Simulation summary

ZrTi3O8 (Cm) / SevenNet-l3i5 (machine-learned potential) / energy of mixing from TiO2 and ZrO2 in the C2/m structure: 14.66 meV/atom